Simulation summary

Formula	Case	Theory	Remark	0 K dissociation energy [eV]
the gas-phase dissociation Rh(SiH3)(CO)⁺ → Rh(CO) + SiH3⁺	-	ωB97M-V//ωB97X-D3(BJ)	not checked against measurements; unsure, as CCSD(T) disagrees	3.07
gas-phase fragmentation of SnHBr⁺ to H⁺ and neutral SnBr	-	ωB97M-V//ωB97X-D3(BJ)	not checked against measurements	7.01
gas-phase fragmentation pathway [ReF]⁺ → [F]⁺ + Re	-	ωB97M-V//ωB97X-D3(BJ)	not checked against measurements; includes a large, rough spin-orbit shift	13.48
gas-phase elimination of atomic hydrogen from AlHBr2⁺ yielding AlBr2⁺	-	ωB97M-V//ωB97X-D3(BJ)	not checked against measurements	0.72
gas-phase dissociation Mo(NtBu)2(OH)⁻ → Mo(NtBu)2⁻ + OH	-	ωB97M-V//ωB97X-D3(BJ)	not checked against measurements	4.86
breakup of the gaseous Sn(SiH3)⁺ ion into a singly charged tin cation and neutral SiH3	-	ωB97M-V//ωB97X-D3(BJ)	not checked against measurements	2.11
the gas-phase dissociation Ta(OMe)3⁻ → Ta(OMe)2⁻ + OCH3	-	ωB97M-V//ωB97X-D3(BJ)	not checked against measurements; a ground state's spin is unsure; the ion is at best metastable	3.97
gas-phase elimination of atomic bromine from OsBr4⁺ yielding OsBr3⁺	-	ωB97M-V//ωB97X-D3(BJ)	not checked against measurements	2.09
removal of one neutral chlorine atom from gaseous LaCl2(NCO)⁻ to leave LaCl(NCO)⁻	-	ωB97M-V//ωB97X-D3(BJ)	not checked against measurements	5.45
removal of a neutral NH2 fragment from Hf(NH2)3⁺ in vacuum to leave Hf(NH2)2⁺	-	ωB97M-V//ωB97X-D3(BJ)	not checked against measurements	4.85
removal of one neutral chlorine atom from gaseous Hf(CF3)Cl3⁻ to leave Hf(CF3)Cl2⁻	-	ωB97M-V//ωB97X-D3(BJ)	not checked against measurements; spin-contaminated	5.37
gas-phase dissociation O2⁻ → O⁻ + O	parent molecule: oxygen	ωB97M-V//ωB97X-D3(BJ)	not checked against measurements	4.13
the gas-phase dissociation MoCl5(SMe)⁻ → MoCl4(SMe)⁻ + Cl	-	ωB97M-V//ωB97X-D3(BJ)	not checked against measurements; far from the other functionals	1.62
breakup of the free negative ion TiClBr⁻ into TiCl and Br⁻ fragments	-	ωB97M-V//ωB97X-D3(BJ)	not checked against measurements; a ground state's spin is unsure; the ion may have a lower form	2.38
gas-phase dissociation n-C4F9⁻ → CF3CF2CF2CF + F⁻	parent molecule: nonafluorobutyl radical	ωB97M-V//ωB97X-D3(BJ)	not checked against measurements	3.50
gas-phase dissociation Zn(NEt2)⁺ → Zn + NEt2⁺ (rearranged)	-	ωB97M-V//ωB97X-D3(BJ)	not checked against measurements; the ion is at best metastable	-1.62
breakup of the free negative ion LaCl3(AsH3)⁻ into LaCl2(AsH3) and Cl⁻ fragments	-	ωB97M-V//ωB97X-D3(BJ)	not checked against measurements	3.00
gas-phase fragmentation of IrCl(CO)3⁺ to Cl⁺ and neutral Ir(CO)3	-	ωB97M-V//ωB97X-D3(BJ)	not checked against measurements	8.13
gas-phase elimination of atomic fluorine from SiF(OH)3⁺ yielding Si(OH)3⁺	-	ωB97M-V//ωB97X-D3(BJ)	not checked against measurements	2.27
the gas-phase dissociation Zr(NMe2)(OH)3⁺ → Zr(NMe2)(OH)2 + OH⁺	-	ωB97M-V//ωB97X-D3(BJ)	not checked against measurements	10.99
the gas-phase dissociation H3PO4⁺ → PO(OH)2 + OH⁺	parent molecule: phosphoric acid	ωB97M-V//ωB97X-D3(BJ)	not checked against measurements	7.69
reaction GaH2(OH2)⁺(g) → GaH2(g) + H2O⁺(g)	-	ωB97M-V//ωB97X-D3(BJ)	not checked against measurements	7.10
gas-phase dissociation GaMe2(hfac)⁺ → GaMe2⁺ + hfac	hfac: hexafluoroacetylacetonato	ωB97M-V//ωB97X-D3(BJ)	not checked against measurements	1.74
gas-phase dissociation TeEtF⁺ → TeF⁺ + C2H5	-	ωB97M-V//ωB97X-D3(BJ)	not checked against measurements	3.07